Computed values

BLYP run on IrPtCuAl6 (P4mm, #99) finished: density of states within about 0.2 eV of the Fermi level = 0.413 states/eV per atom
DFT (PBEsol) run on V3Co4Si (Pmmm, #47) finished: density of states within about 0.2 eV of the Fermi level = 1.038 states/eV per atom, spin polarisation near the Fermi level = 48.26 %, largest spin moment on one atom = 1.351 μB